Calculated properties

Calculations on the etch step I2(g) → I (on the site's neighbour I) + I (on the site's neighbour Si), with the surface's Si-Si (the named bond) parted (the first reaction of I2 near the Si-Si chain bond of (*Si)(*SiH)SiI2; once the site has reacted with 1 HI) on H-covered Si(110) with one adatom bound to each topmost Si (supercell cross-section 1.25 nm²) with RPBE//r²SCAN+rVV10 (remark: not checked against measurements) yield an adsorption energy before reaction (negative if bound) of -0.03 eV and a reaction energy (from the separated reactants to the product) of 0.82 eV.